At the PET-OMAD-S (machine-learned potential) level, AgW₂ (space group Fmmm) (uniaxially strained by -0.75% along [100]) shows a cell volume per atom of 16 A^3/atom.
According to r2SCAN+rVV10, Nb₃SnPb₂O₉ (space group P3̄m1) has a cell volume per atom of 13 A^3/atom.